Calculated properties

compound	space group	case	theory	remark	result
H₂SeCl	P1	-	HSE06+D3(BJ)	without LO-TO splitting	highest phonon wavenumber at q = 0 (without LO–TO splitting) 2586 cm^-1
ScRuRhGa	F4̄3m	-	PET-OMat-S (machine-learned potential)	-	K0 161 GPa
MoSnS₂Se₂	Pm	-	r2SCAN+rVV10	-	frequency of the lowest Γ-point optical mode (negative values denote imaginary frequencies) 72.59 cm^-1
Li₃AlGa₂O₆	P3̄1m	-	DFT (r2SCAN)	-	orientationally averaged effective hole mass (harmonic average) 1.217 m0
FeInAl₂	I4/mmm	-	DFT (LDA)	-	total magnetic moment per atom 0.0 μ_B/atom
Sr₂AuP	Fm3̄m	-	SOGGA	-	orientationally averaged effective hole mass (harmonic average) 0.142 m0; G_Hill 32.06 GPa; Hill Young's modulus EH 79.78 GPa; single-crystal elastic constant C11 109.0 GPa; single-crystal elastic constant C12 23.49 GPa
MnFe₂Rh	I4/mmm	-	MACE-MPA-0 (machine-learned potential)	-	frequency of the lowest Γ-point optical mode (negative values denote imaginary frequencies) 150.3 cm^-1
Hg4STe2Se	Cm	-	r2SCAN0	doubtful: it includes the strain energy of another functional's geometry	ΔE_mix vs. Cm Hg₄SSe₃ and Cm Hg₄STe₃ 6.366 meV per atom
CoAl₂	I4/mmm	-	DFT-PBEsol	without LO-TO splitting	highest phonon wavenumber at q = 0 (without LO–TO splitting) 466 cm^-1
lanthanum oxyselenide (La₂O₂Se)	I4/mmm	+1% biaxial strain in the (001) plane	DD-RSH-CAM	-	calculated E_gap 3.8 eV
CdZn3SeTe3	Amm2	-	DFT-PBEsol	-	frequency of the lowest Γ-point optical mode (negative values denote imaginary frequencies) 36.50 cm^-1
BaSrCo3O5	Amm2	-	SevenNet-0 (machine-learned potential)	doubtful: it relaxed to a cell whose proportions differ from the given one's by over 8%	atomic volume 15 A^3/atom